Simulation summary

formula  space group  theory  result
AsCTi2  R-3m, No. 166  DFT (LDA)  resistivity times mean free path, ρλ (in the basal plane) 8.332 10⁻¹⁶ Ω m²
Ni3Sn  I4/mmm  DFT (PBEsol)  resistivity times mean free path, ρλ (in the basal plane) 12.69 10⁻¹⁶ Ω m²; resistivity times mean free path, ρλ (along c) 6.043 10⁻¹⁶ Ω m²
Pd2SrZn  R-3m, No. 166  DFT (r2SCAN)  resistivity times mean free path, ρλ (in the basal plane) 13.94 10⁻¹⁶ Ω m²; resistivity times mean free path, ρλ (along c) 28.34 10⁻¹⁶ Ω m²
CuGa2LaZn  I-4m2, No. 119  DFT (PBEsol)  resistivity times mean free path, ρλ (in the basal plane) 13.95 10⁻¹⁶ Ω m²; resistivity times mean free path, ρλ (along c) 11.00 10⁻¹⁶ Ω m²; Poisson's ratio (Hill average) 0.277; longitudinal speed of sound in a polycrystal 4.561 km/s; transverse speed of sound in a polycrystal 2.533 km/s; elastic Debye temperature 318.1 K
Hf2VPt  P4/mmm  DFT (PBEsol)  resistivity times mean free path, ρλ (in the basal plane) 7.370 10⁻¹⁶ Ω m²; resistivity times mean free path, ρλ (along c) 12.05 10⁻¹⁶ Ω m²
InNbTi  I4mm, No. 107  DFT (r2SCAN)  resistivity times mean free path, ρλ (in the basal plane) 9.314 10⁻¹⁶ Ω m²; resistivity times mean free path, ρλ (along c) 19.77 10⁻¹⁶ Ω m²
Mg3Ti2Ru  P4/mmm  DFT (PBEsol)  resistivity times mean free path, ρλ (in the basal plane) 10.90 10⁻¹⁶ Ω m²; resistivity times mean free path, ρλ (along c) 26.20 10⁻¹⁶ Ω m²; Poisson's ratio (Hill average) 0.296; longitudinal speed of sound in a polycrystal 5.384 km/s; transverse speed of sound in a polycrystal 2.898 km/s; elastic Debye temperature 366.0 K
NiAs-type aluminium arsenide  -  DFT (PBEsol)  resistivity times mean free path, ρλ (in the basal plane) 27.95 10⁻¹⁶ Ω m²; resistivity times mean free path, ρλ (along c) 22.08 10⁻¹⁶ Ω m²